DFT-HSE06 run on DB_N (Si–N–Si site) in the vicinity of the SiO2-on-Si3N4 interface, in the amorphous Si3N4, 0.4 Å away from interface 1 (remark: one site in one model; shallow levels aren't counted) finished: stable charge with the Fermi level at the VBM of amorphous Si3N4 = 0.00 e, stable charge with the Fermi level at the CBM of amorphous Si3N4 = -1 e